Calculated properties

Formula  Symmetry  Method  Result
ClGaGd  P-3m1  r2SCAN+rVV10  density 5.96 g/cc; E<sub>hull</sub> (compound itself excluded from the hull) 1 meV atom⁻¹; cohesion energy 4.49 eV/atom
Ga<sub>4</sub>Ni<sub>4</sub>Y<sub>3</sub>  Immm  DFT-r2SCAN  density 6.93 g/cc; E<sub>hull</sub> (compound itself excluded from the hull) 76 meV atom⁻¹; cohesion energy 4.41 eV/atom; total density of states (TDOS) at E<sub>F</sub> 0.74 per eV per atom
Au<sub>6</sub>GeLi<sub>5</sub>  Immm  DFT-r2SCAN  density 11.77 g/cc; E<sub>hull</sub> (compound itself excluded from the hull) 21 meV atom⁻¹; cohesion energy 3.14 eV/atom; total density of states (TDOS) at E<sub>F</sub> 0.20 per eV per atom
LiO<sub>3</sub>Sb  R-3  DFT-r2SCAN  density 5.19 g/cc; E<sub>hull</sub> (compound itself excluded from the hull) 30 meV atom⁻¹; cohesion energy 4.35 eV/atom
Ga<sub>3</sub>Ta  I4/mmm  DFT-r2SCAN  density 10.41 g/cc; E<sub>hull</sub> (compound itself excluded from the hull) 5 meV atom⁻¹; cohesion energy 4.32 eV/atom; total density of states (TDOS) at E<sub>F</sub> 0.16 per eV per atom
Al<sub>5</sub>Mn<sub>4</sub>Ru  Pmmm  DFT-r2SCAN  density 5.54 g/cc; E<sub>hull</sub> (compound itself excluded from the hull) 43 meV atom⁻¹; cohesion energy 4.10 eV/atom; total density of states (TDOS) at E<sub>F</sub> 0.34 per eV per atom
B<sub>5</sub>O<sub>12</sub>Tm<sub>3</sub>  Pmna  DFT-PBEsol  density 6.95 g/cc; E<sub>hull</sub> (compound itself excluded from the hull) 4 meV atom⁻¹
tetragonal Cu2 Mg1 Si1 Te4  I$\bar{4}$2m  r2SCAN+rVV10  density 5.22 g/cc; E<sub>hull</sub> (compound itself excluded from the hull) 25 meV atom⁻¹; cohesion energy 3.41 eV/atom